Task: estimate the r2SCAN+rVV10 result for a free-standing (-111) film of 3 cation layers cut from monoclinic (P21/c) ZrO2 (with 4 × (O replaced by 2 F) on each face per 44 Å² cell) (remark: not checked against measurements).
Answer: interlayer separation Δz between cation planes 1 and 2 (plane 1 at the surface, two-face average) 3.329 Å

Q: What does r2SCAN+rVV10 give for a vacuum-separated HfO₂ (001) slab containing 6 cation planes and constructed from the non-centrosymmetric orthorhombic structure (space group Pca2_1) (polar axis ∥ c, 1 (O → 2 Cl)/26 Å² on each face, +/− faces defined by as-cut P) (remark: not checked against measurements; the film left that phase as it relaxed, and what it became depends on the search)?
A: The interplanar spacing of cation planes 1 and 2, indexed from the surface the polarization points toward is 2.384 Å, the interplanar spacing of cation planes 2 and 3, indexed from the surface the polarization points toward is 2.817 Å, the interplanar spacing of cation planes 3 and 4, indexed from the surface the polarization points toward is 2.300 Å, the interplanar spacing of cation planes 4 and 5, indexed from the surface the polarization points toward is 2.817 Å and the interplanar spacing of cation planes 5 and 6, indexed from the surface the polarization points toward is 2.374 Å.